DFT results

Within DFT-PBEsol, cubic Hf$_{4}$SiGe$_{3}$O$_{16}$ (P$\bar{4}$3m, #215) (remark: doubtful) is found to have a hole effective mass m$_{h}$* harmonically averaged over directions of 2.598 m_e.
Within DFT-PBEsol, the (100) surface plane of tetragonal Ga$_{4}$AlP$_{2}$As$_{3}$ (I$\bar{4}$m2, #119) (3.9 Å film) is found to have an EA of 3.81 eV.